Computed values

Calculations on the reaction BH3* → BH2* + H* on Mo(111) with harmonic transition-state theory on rev-vdW-DF2 (remark: this method missed its lab check on barriers) yield a decadic logarithm of the forward rate coefficient in s⁻¹ at 200 °C of 10.8, a decadic logarithm of the forward rate coefficient in s⁻¹ at 300 °C of 11.2, a decadic logarithm of the forward rate coefficient in s⁻¹ at 400 °C of 11.5, a 300 °C reverse rate constant per site at unit coverages, log10(k/s⁻¹) of 8.3 and a base-10 logarithm of the reactive sticking coefficient at 300 °C of 0.0.
Calculations on the band of the scissor of NH2 bonded to Si (one mode per cell) at the reacting site after the step NH3(g) → NH2* + H* (at two bonded surface atoms (bare Si and bare Si)) on otherwise H-covered Si(110) (1.3 nm² cell) with GGA-PBEsol (remark: the product may have lower forms) yield a harmonic frequency of 1496 cm^-1.
Calculations on the H3O⁺-promoted hydrolysis of the Si–N bond of the Si3N4 model cluster SiF3-NH2 in water (3 added explicit waters, c(etchant) = 1 mol/L, along the associative path) with B3LYP-D4/C-PCM (remark: this method missed its lab check; probably too high, as the hydronium must stay beside the bond; ωB97M-V's Si-N barriers are far below those from measured etch rates) yield a ΔG(lower → upper point) at T = 25 °C using the barrier-determining pair from ωB97M-V of 52.5 kJ mol⁻¹.
With B3LYP-D4/C-PCM with no outer waters, we obtain for [Bi(C5H7O2)(H2O)6]2+ in water (square antiprismatic, singlet, ligand bound by 2 carbonyl O; ligand, in any protonation state: acetylacetonate) an oxygen–hydrogen bond length for the most positive hydrogen of 0.972 angstrom, a ZPE of 666.9 kJ mol⁻¹ and a number of atoms directly bonded to the bismuth atom of 8.
With RPBE//r2SCAN+rVV10, we obtain for the reaction H(g) + Br* → HBr(g) (abstraction by a radical) at a surface Ge atom on Br-terminated Ge(111) (slab model with a 1.25 nm² lateral cell) (remark: not checked against measurements) a pre-reaction adsorption energy, negative when bound of 0.07 eV, an E(separated products) − E(separated reactants) of -1.34 eV, a pre-desorption reaction energy, from separated reactants to adsorbed products of -1.25 eV and an E_des (product) of -0.09 eV.
With r2SCAN ΔSCF on r2SCAN+rVV10 geometries, we obtain for a C atom (in C2H6N; bonded to 3 H and N; one of 2 alike) of the adsorbed product of the step SiMe3(NMe2) → SiMe3* + NMe2* on bare Cu(100) (coverage 0.99 per nm²) (remark: not checked against measurements; the product may have lower forms) a C 1s core-level shift vs. C bound to 3 H and N in gas-phase DMATMS after adding the work function of the adsorbate-free surface of -1.57 eV, an initial-state term of the carbon 1s core-level shift (CLS) after adding the adsorbate-free surface's work function, taking carbon bonded to 3 H and N in an isolated (CH₃)₃SiN(CH₃)₂ molecule as zero of 0.88 eV and a screening part of the carbon 1s core-level shift measured from C with 3 H and one N as bonded neighbours in SiMe3(NMe2) vapour (aligned to the vacuum level by adding the adsorbate-free work function) of -2.45 eV.
Calculations on the ZrCl3⁺ + H dissociation channel of the isolated, rearranged ZrHCl3⁺ ion with ωB97M-V//ωB97X-D3(BJ) (remark: not checked against measurements) yield a reaction energy for dissociation at 0 K of 0.95 eV.
With r2SCAN+rVV10, we obtain for a rearranged form of fluorinated monoclinic ZrO2(-111), with F, after adsorbing 3.0 HF per nm² (1.33 nm² cell) (remark: a rebuilt layer, which a real surface needn't reach; from a provisional projection) a mean F-Zr ICOHP (added F bonded to 1 H and 1 Zr) of -2.71 eV, a mean F-Zr bond order ICOBI (added F bonded to 1 H and 1 Zr) of 0.30, a mean F-H ICOHP (added F bonded to 1 H and 1 Zr) of -7.85 eV and a mean F-H bond order ICOBI (added F bonded to 1 H and 1 Zr) of 0.54.
Calculations on TS1 (InCl2(H2O)-AsH2 + HBr, In–As cleavage, InAs cluster model, aq.) (3 further explicit waters, etchant at 1 mol/L, its parts already together, a path on which the metal first binds the new group; at this point: In-Br forms) with ωB97M-V/SMD//B3LYP-D4 yield a Wiberg bond order between the central In and the leaving As of 0.96, a central In atomic charge (IAO) of 0.94 e, an IAO charge on the leaving As of -0.09 e and a Wiberg bond order of the In–Br bond being formed of 0.23.
With PBE0-D3(BJ), we obtain for the gas-phase reaction BH2(NEtMe) → BH2(NHMe) + C2H4 (remark: not checked against measurements) a single-step barrier height in enthalpy at 298 K of 356.0 kJ mol⁻¹ and a molar entropy of activation for one step at 298 K and 1 bar of 13 J/(mol K).
Calculations on the gas-phase negative-ion formation process HBr + e⁻ → H + Br⁻ with CCSD(T)//ωB97X-D3(BJ) (remark: not checked against measurements) yield a reaction threshold energy from thermochemistry at 0 K of 0.41 eV.
Calculations on an In atom (bonded to 5 O; 3.06 Å from the defect) at an O vacancy (charge 0; the missing O was bonded to 3 In and 1 Zn; nearest metals In at 1.8 Å, Zn at 1.8 Å, In at 2.5 Å, In at 3.1 Å and Zn at 3.6 Å) in amorphous InGaZnO_x (In/Ga/Zn molar ratio 4/2/3) with LAK on r2SCAN geometries (remark: such values missed their lab check, which had only other elements; a learned potential made the glass; the sign means little, as η is near 1) yield a ¹¹⁵In nuclear quadrupole coupling constant (C_Q) of 236 MHz.
With LAK on r2SCAN geometries, we obtain for an O atom (bonded to 3 In and 1 Ga; 2.71 Å from the defect) at an O vacancy holding two H (charge 0; as two H on metals; the missing O was bonded to 3 In; nearest metals In at 1.9 Å, In at 2.1 Å, In at 2.1 Å, In at 3.7 Å and In at 3.7 Å) in indium gallium oxide (amorphous, 3 In per 1 Ga) (remark: such values missed their lab check; a learned potential made the glass) a C_Q(¹⁷O) of 2.48 MHz.
Calculations on Si on Ga's site at the As core of the 90° Shockley partial in GaAs in F-43m (Burgers vector 1/6⟨112⟩, line along ⟨110⟩, glide plane (111), core structure: glide set, with the double-period reconstruction, one defect per 16.0 Å of line) with HSE06 on r2SCAN geometries (remark: not checked against measurements) yield a most stable charge state at the dislocation core with the Fermi level at mid-gap of 1 e and a most stable charge state in the bulk with the Fermi level at mid-gap of 1 e.
Calculations on the reaction [C4H9S]* + Ru(tmm)(CO)3 → [C4H9S]Ru(tmm)(CO)2* + CO (Ru(tmm)(CO)3 = tricarbonyl(trimethylenemethane)ruthenium) at a full inhibitor layer of butanethiol (bound by BuSH + OH* → C4H9S* + H2O; 5.6 per nm²), less one molecule per cell, on Cu2O(100) with 5.6 bridging OH/nm² (model of native copper oxide) (lateral cell area 1.43 nm², under 10 Pa of gas) with transition-state theory on r2SCAN+rVV10 (remark: not checked against measurements; from a constrained structure, not a true saddle; with estimated vibrations) yield a log10(A / s⁻¹) for the reaction from the adsorbed state at 250 °C of 12.4 and a lg(k/s⁻¹) for the reaction starting from the adsorbed state, 250 °C of -26.2.
Calculations on a Zn atom (neighbours O at 1.97, 2.03, 2.03 and 2.09 Å; nearest metal In at 2.90 Å; 2.15 Å from the defect) at an O vacancy (charge +2; the missing O was bonded to 1 Ga and 3 Zn; nearest metals Ga at 2.1 Å, Zn at 2.2 Å, Zn at 2.3 Å, Zn at 2.7 Å and Zn at 3.2 Å) in amorphous In-Ga-Zn oxide (In:Ga:Zn = 2:1:2) with LAK on r2SCAN geometries (remark: such values missed their lab check; a learned potential made the glass; includes a lasting rearrangement of the glass) yield an electric quadrupole interaction constant C_Q(⁶⁷Zn) of -17.9 MHz and a η (EFG) of 0.82.
With HSE06 on r2SCAN geometries, we obtain for an excess Ga atom in non-crystalline SiO2 (EF − E_VBM = Eg/2) (remark: not checked against measurements; a learned potential made the glass) a charge state with the lowest formation energy of 1 e.
Calculations on atomic H adsorbed on θ-TaN(0001), with a full layer of NH in the places of the next N (areal density of adsorbates: 1.12 nm⁻²) with RPBE (remark: not checked against measurements; an idealized termination) yield an adsorption energy (negative if bound) of -2.11 eV and an adsorption energy per half H2 molecule consumed, free H2 as reference of 0.17 eV.
With LAK on r2SCAN geometries, we obtain for an O atom (bonded to 1 In and 3 Zn; 2.68 Å from the defect) at an O vacancy holding two H (charge +2; as one H on metal and a hydroxyl; the missing O was bonded to 1 In and 3 Zn; nearest metals Zn at 1.8 Å, In at 2.0 Å, Zn at 2.4 Å, Zn at 2.4 Å and In at 3.6 Å) in amorphous In-Ga-Zn oxide (In:Ga:Zn = 5:1:6) (remark: such values missed their lab check; a learned potential made the glass; includes a lasting rearrangement of the glass) a C_Q(¹⁷O) of 2.18 MHz.
Calculations on the Y-Co-Ga compound Y4Co3Ga16 in P4/mmm, No. 123 (after r2SCAN structural relaxation) with r2SCAN + Boltzmann transport with a constant mean free path (remark: not checked against measurements) yield a transverse orbital magnetoresistance ratio averaged over three axes for field times mean free path of 100 T nm of 2.3 %, a transverse orbital magnetoresistance ratio averaged over three axes for field times mean free path of 1000 T nm of 76 %, an ordinary (orbital) longitudinal magnetoresistance averaged over three axes at a field–mean-free-path product of 100 T nm of 1.6 % and an ordinary (orbital) longitudinal magnetoresistance averaged over three axes at a field–mean-free-path product of 1000 T nm of 29 %.
Calculations on a free-standing (110) slab of tetragonal (P42/nmc) HfO2 with 6 cation layers (3.6 × 3.6 × 5.2 Å cell setting, 2×1 lateral supercell, adsorbate-free, no symmetry breaking allowed) with LDA on r2SCAN+rVV10 geometries (remark: not checked against measurements) yield a ΔE_bulk of the parent phase relative to the m-phase (P21/c) of 114.6 meV per cation.
Calculations on the reaction Ru(PhEt)(Et-chd) → Ru(PhEt)* + Et-chd (with further changes of bonds; Ru(PhEt)(Et-chd) = (1-ethyl-1,4-cyclohexadiene)(ethylbenzene)ruthenium) on non-crystalline SiO2 with 4.1 surface OH groups per square nanometer (1.45 nm² of surface per supercell) with optB88-vdW//r2SCAN+rVV10 (remark: r2SCAN+rVV10 missed its lab check on barriers; a higher saddle may lie on the way; a lower path may exist; one patch of a glass that a learned potential made; other bonds change too; the products lie above the transition state; the slab has a lower form) yield an apparent barrier (transition state vs. separated reactants) of -0.02 eV.
Calculations on the gas-phase dissociation InMe2(nPr) → InMe(nPr) + CH3 with r2SCAN-D4//ωB97X-D3(BJ) (remark: not checked against measurements) yield an energy required to break the bond at T = 0 K of 2.41 eV.
Calculations on the reaction Zn(C2H5)2(g) → ZnC2H5* + C2H5* (dissociative adsorption; ZnC2H5 goes to the P atom and C2H5 to the In atom) at two bonded surface atoms (bare In and bare P) on clean InP(111)A-(2×2) surface (slab model with a 1.80 nm² lateral cell) with transition-state theory on r2SCAN+rVV10 (remark: this method missed its lab check on barriers) yield a log k (base 10, s⁻¹) referenced to the adsorbed state, T = 400 °C of 11.5, a log k (base 10, s⁻¹) referenced to the adsorbed state, T = 550 °C of 11.6 and a log k (base 10, s⁻¹) referenced to the adsorbed state, T = 700 °C of 11.7.